stannite Cu2CdSnTe4, +3% uniaxial strain along [110], other dimensions held / r2SCAN / mean distance to the nearest neighbour 2.668 Å / shortest distance from Te to its first shell of neighbours 2.603 Å / longest distance from Te to its first shell of neighbours 2.881 Å
Sr2CuSeO6 in I4/m, tetragonal, on the lattice of Sr2CuTeO6 / r2SCAN / mean distance to the nearest neighbour 2.023 Å / mean distance from the Se site to its 6 nearest neighbours 1.849 Å
GdMnRuSi2 in I-4m2, tetragonal, on the lattice of GdMnRuGe2 / PBEsol / mean distance to the nearest neighbour 2.554 Å / mean distance from the Si site to its 5 nearest neighbours 2.451 Å
Ba2Ag2TiSe4S in Cm, monoclinic, on the lattice of Ba2Ag2ZrSe4S / PBEsol / mean distance to the nearest neighbour 2.715 Å / mean distance from the Ti site to its 6 nearest neighbours 2.599 Å
Hf5SSe4Te5 in P3m1, on the lattice of Pt5SSe4Te5 / r²SCAN+rVV10 / mean distance to the nearest neighbour 2.668 Å / mean distance from the Hf site to its 6 nearest neighbours 2.681 Å
CuInSnTeSe3 in P1, triclinic, +2.4% uniaxial strain along [010], other dimensions held / HSE06 / mean distance to the nearest neighbour 2.541 Å / shortest distance from Cu to its first shell of neighbours 2.486 Å / longest distance from Cu to its first shell of neighbours 2.631 Å
CaCdOS in P63mc, hexagonal, on the lattice of CaZnOS / PBEsol / mean distance to the nearest neighbour 2.203 Å / mean distance from the Cd site to its first shell of neighbours 2.067 Å
Sn2Si5 in R3m, on the lattice of Ge2Si5 / PBEsol / mean distance to the nearest neighbour 2.324 Å / mean distance from the Sn site to its 4 nearest neighbours 2.467 Å
Ga5ScN6 in Pmm2, orthorhombic, on the lattice of Ga5AlN6 / r2SCAN / mean distance to the nearest neighbour 1.926 Å / mean distance from the Sc site to its 4 nearest neighbours 2.039 Å
MnFeCo3Pd3 in P4mm, tetragonal, on the lattice of MnFeCo3Ni3 / PBEsol / mean distance to the nearest neighbour 2.374 Å / mean distance from the Pd site to its 12 nearest neighbours 2.521 Å
Nb2Ru5 in R-3m, rhombohedral, on the lattice of Mo2Ru5 / r2SCAN / mean distance to the nearest neighbour 2.646 Å / mean distance from the Nb site to its 12 nearest neighbours 2.753 Å
MAX-phase Zr2InN, +1.6% biaxial strain in the (0001) plane, other dimensions held / r2SCAN / mean distance to the nearest neighbour 2.507 Å / shortest distance from N to its first shell of neighbours 2.292 Å / longest distance from N to its first shell of neighbours 2.292 Å
BaCaMg4Sb4 in Cmmm, orthorhombic, on the lattice of BaCaMg4Bi4 / HSE06 / mean distance to the nearest neighbour 3.072 Å / mean distance from the Sb site to its 4 nearest neighbours 2.901 Å
BaNi4O7 in P63/m, hexagonal, on the lattice of BaFe4O7 / r2SCAN (remark: doubtful) / mean distance to the nearest neighbour 2.013 Å / mean distance from the Ni site to its first shell of neighbours 1.948 Å
Cu3AgPb2S4Se2 in P1, triclinic, on the lattice of Cu3AgSn2S4Se2 / r2SCAN / mean distance to the nearest neighbour 2.333 Å / mean distance from the Pb site to its 4 nearest neighbours 2.734 Å
InGaAlSb3 in Cm, +3% uniaxial strain along [001], other dimensions held / HSE06 / mean distance to the nearest neighbour 2.715 Å / shortest distance from Sb to its first shell of neighbours 2.685 Å / longest distance from Sb to its first shell of neighbours 2.859 Å
VPd4Au3 in Fmmm, orthorhombic, -3% biaxial strain in the (001) plane, other dimensions held / r2SCAN / mean distance to the nearest neighbour 2.715 Å / shortest distance from V to its first shell of neighbours 2.701 Å / longest distance from V to its first shell of neighbours 2.761 Å
CsNa2Bi in Pmmn, orthorhombic, on the lattice of RbNa2Bi / PBEsol / mean distance to the nearest neighbour 3.356 Å / mean distance from the Cs site to its 16 nearest neighbours 4.217 Å
InGaAl8As4P6 in Pm, monoclinic, +1.5% biaxial strain in the (001) plane, other dimensions held / HSE06 / mean distance to the nearest neighbour 2.414 Å / shortest distance from Al to its first shell of neighbours 2.363 Å / longest distance from Al to its first shell of neighbours 2.480 Å
MgY2Se4 in I-4, tetragonal, on the lattice of MgIn2Se4 / HSE06 / mean distance to the nearest neighbour 2.574 Å / mean distance from the Y site to its 4 nearest neighbours 2.682 Å
rock-salt ZnO in Fm-3m, -1.5% uniaxial strain along [111], other dimensions held / HSE06 / mean distance to the nearest neighbour 2.127 Å / shortest distance from Zn to its first shell of neighbours 2.127 Å / longest distance from Zn to its first shell of neighbours 2.127 Å
LaNi in Cmcm, orthorhombic, +2% biaxial strain in the (001) plane, other dimensions held / r2SCAN / mean distance to the nearest neighbour 2.816 Å / shortest distance from La to its first shell of neighbours 2.976 Å / longest distance from La to its first shell of neighbours 3.364 Å
TlPrCdSe3 in Cmcm, orthorhombic, on the lattice of CsPrCdSe3 / PBEsol / mean distance to the nearest neighbour 2.811 Å / mean distance from the Tl site to its 13 nearest neighbours 3.911 Å
calcite-type MnCO3, +2% uniaxial strain along [0001], other dimensions held / r2SCAN / mean distance to the nearest neighbour 1.474 Å / shortest distance from O to its first shell of neighbours 1.293 Å / longest distance from O to its first shell of neighbours 1.293 Å
ZrO2, freestanding sheet / r2SCAN / mean distance to the nearest neighbour 2.115 Å / height between the outermost atoms 1.910 Å / lattice constant a 3.270 Å / mean distance from the O site to its 3 nearest neighbours 2.115 Å
Ti2Fe2Rh2GaAl in P-4m2, +6.75% shear strain between [100] and [001] / r2SCAN / mean distance to the nearest neighbour 2.473 Å / shortest distance from Rh to its first shell of neighbours 2.491 Å / longest distance from Rh to its first shell of neighbours 2.640 Å
ScGaAlN3 in P3m1, trigonal, +3.6% shear strain between [0001] and [11-20] / PBEsol / mean distance to the nearest neighbour 2.077 Å / shortest distance from Sc to its first shell of neighbours 2.159 Å / longest distance from Sc to its first shell of neighbours 2.207 Å
EuSe2 in P4/nmm, on the lattice of LaSe2 / PBEsol / mean distance to the nearest neighbour 2.981 Å / mean distance from the Eu site to its 9 nearest neighbours 3.105 Å
Mg4IrPtAl2 in P-6m2, hexagonal, +2% biaxial strain in the (0001) plane, other dimensions held / r2SCAN / mean distance to the nearest neighbour 2.704 Å / shortest distance from Pt to its first shell of neighbours 2.545 Å / longest distance from Pt to its first shell of neighbours 2.545 Å
MoNi2Cu in I4/mmm, tetragonal, on the lattice of MoPd2Cu / r2SCAN / mean distance to the nearest neighbour 2.684 Å / mean distance from the Ni site to its 12 nearest neighbours 2.714 Å
Bi2GaS4I in C2/m, on the lattice of Bi2InS4I / PBEsol / mean distance to the nearest neighbour 2.637 Å / mean distance from the Ga site to its 6 nearest neighbours 2.541 Å
Sc3Rh2Ag3 in P-62m, on the lattice of Sc3Co2Ag3 / r2SCAN / mean distance to the nearest neighbour 2.687 Å / mean distance from the Rh site to its 9 nearest neighbours 2.700 Å